Simulation summary

HSE predicts that the (001) facet of orthorhombic Ni<sub>6</sub>Cu<sub>5</sub>Al [Immm, orthorhombic] (thickness t = 5.3 Å) has a calculated band-gap energy of 0.00 eV.
r²SCAN predicts that the (100) facet of tetragonal MnCoNi<sub>2</sub> [I4/mmm, tetragonal] (thickness t = 5.2 Å) has an electronic DOS in a window of about ±0.2 eV centered on the Fermi energy of 0.696 states/eV per atom, a spin polarization near the Fermi level of -53.95 % and a maximum local spin moment of 3.961 μ_B.